Computed values

formula & space group & case & functional & remark & result \\
\hline
a-MgAl$_{2}$O$_{4}$ & - & reaction Al-O + H2O → Al-OH + H-O of one molecule with one Al-O bond, bond selected as typical, Al–O distance 1.78 Å, first shell of 4 O for the attacked Al and 3 Al for the leaving O, Al–O–Al angles involving the bond 112°, 117° & r2SCAN+rVV10 & not checked against measurements; a learned potential made the glass; other bonds change too; the search is unsure in glasses with a metal & energy of the pre-reaction complex relative to the gas-phase molecule and the bare glass 0.08 eV \\
indium(III) arsenide & - & point defect $\mathrm{Sn_{In}}$ & r2SCAN+rVV10 with HSE06 band edges + a hydrogenic model with r2SCAN's band mass & spin-orbit coupling matters here, and is left out; this method missed its lab check & (+/0) donor level above the valence band 0.42 eV; donor ionization energy (+/0) 0.00 eV \\
Ti adatom on the Si-terminated TiSi(110) surface (FeB structure) & - & most stable rearrangement of the surface atoms found with 1×1 periodicity & RPBE & the same calculation in r2SCAN missed its lab check on pure metals' adatoms; its lowest form is Ti on Si's site plus Si adatom; a lower path may exist; uses lower magnetic states in which it wasn't relaxed; this form of the face wouldn't be stable in equilibrium & activation energy for migration across [001] 1.96 eV; activation energy Q for diffusion transverse to [001], formation plus migration, at exact stoichiometry and 300 °C 2.95 eV; barrier height for diffusion across [001] (lowest metastable state on the path taken as zero) 1.68 eV \\
the aqueous conversion of [Hf(NH2O)(OH)3(H2O)2] (distorted pentagonal bipyramidal, singlet, ligand bound by 1 O on N and 1 amine N) to [Hf(NH2OH)(OH)4(H2O)] (octahedral, singlet, ligand bound by 1 O on N, protonated at amine N) & - & balanced by liquid water; ligand, in any protonation state: hydroxylamine & ωB97M-V/SMD//B3LYP-D4 with no outer waters & not checked against measurements & ΔG°(25 °C) -2.3 kJ/mol \\
decomposition of an adsorbed C6 chain to adsorbed CCCC and adsorbed C2 on the (10$\bar{1}$5) surface of ruthenium & - & chain-C6: a chain of bare carbon atoms & r2SCAN+rVV10//rev-vdW-DF2 & the same calculation in rev-vdW-DF2 missed its lab check & E$_{a}$ from the adsorbed reactant 0.96 eV \\
clean Mo(110) surface & - & O atom (in C5H13O2Si; bonded to C and Si, and to 2 Mo of the surface) of reacted Si(nPr)(OMe)3 (split into C5H13O2Si (on Mo) and CH3O (on Mo)), adsorbate coverage of 0.65 per nm² & RPBE ΔSCF on r2SCAN+rVV10 geometries & its lab check passed, but had no case like this; other products may be lower & O 1s core-level binding energy relative to E$_{F}$ (calibrated against one experimental peak) 532.78 eV \\
orthorhombic Al$_{3}$Ni & Pnma, no. 62 & Ni-rich by 0.2 at.% & r2SCAN + dilute-defect thermodynamics & this method missed its lab check on diffusion in compounds & sum of effective vacancy formation and migration energies for Al vacancy diffusion along b at 300 °C 1.79 eV; sum of effective vacancy formation and migration energies for Ni vacancy diffusion along b at 300 °C 4.37 eV; effective Arrhenius activation energy at 300 °C for interstitial diffusion of Al along [010], defect formation included 2.79 eV; effective Arrhenius activation energy at 300 °C for interstitial diffusion of Ni along [010], defect formation included 1.16 eV \\
the aqueous cleavage of the Si-C bond of Si(CH3)2(OH)-CH3 (a cluster model of a low-k organosilicate) by acid hydrolysis with H3O⁺ & - & 3 further explicit waters, etchant at 1 mol/L, dissociative path & PBE0-D3(BJ)/SMD//B3LYP-D4 & this method missed its lab check; probably too high, as the hydronium must stay beside the bond & ΔG of the reactant complex vs. separated reactants (25 °C) 23.4 kJ/mol; Gibbs energy of the first transition state relative to the separated reactants (Si-C breaks and 2 H transfers, 25 °C) 151.2 kJ/mol; Gibbs energy of the first intermediate relative to the separated reactants (with the bond broken and nothing in its place, 25 °C) 115.0 kJ/mol; ΔG of IM2 relative to isolated reactants at 25 °C (bond broken, vacated site empty) 113.0 kJ/mol; ΔG$_{PC}$ relative to isolated reactants (T = 25 °C) -64.8 kJ/mol \\
displacement of 3 H$_{2}$O from [Zr(OH)$_{2}$(H$_{2}$O)$_{6}$]²⁺(aq) by C$_{6}$H$_{8}$O$_{7}$(aq) to form [Zr(C$_{6}$H$_{6}$O$_{7}$)(H$_{2}$O)$_{5}$]²⁺(aq) & - & ligand, in any protonation state: citrate & ωB97M-V/C-PCM//B3LYP-D4 with no outer waters & not checked against measurements, and ωB97M-V/SMD's mean absolute error on binding constants is 8.1 log units & logarithm of the equilibrium constant (log_10 K) at 25 °C 10.7 \\
amorphous WO3 with 4.1 OH per nm² (a model of tungsten's native oxide) & - & reaction O-H* + MoO2Br2 → O-MoO2Br* + HBr, 1.46 nm² cell & r2SCAN+rVV10 & not checked against measurements; one patch of a glass that a learned potential made & final-state energy with products adsorbed, relative to reactants at infinite separation -0.37 eV; ΔE, separated reactants → separated products -0.09 eV; energy cost of desorbing the volatile by-product 0.28 eV \\
second transition state in the aqueous cleavage of the Ge-Ge bond of Ge(GeH3)(OH)2-GeH3 (a cluster model of germanium) by HF with acetic acid & - & 3 further explicit waters, etchant at 1 mol/L, its parts already together, associative path; at this point: Ge-Ge breaks and H transfer & ωB97M-V/SMD//B3LYP-D4 & - & Ge–Ge(leaving group) Wiberg bond index 0.09; central Ge atomic charge (IAO) 1.36 e; IAO partial charge of the leaving germanium atom -0.38 e \\
tetragonal (P42/nmc) HfO2 with Si on 6.25% of the cation sites & - & clamped to the polar phase's (111) plane at +3% biaxial strain, in its own lowest orientation, one quasi-random Hf30Si2O64 cell & r2SCAN+rVV10 & the tetragonal cell is distorted, and is tetragonal only on average & cell volume per cation 33.65 Å3; σ$_{in}$-plane, mean (+ tensile, − compressive) 4.0 GPa \\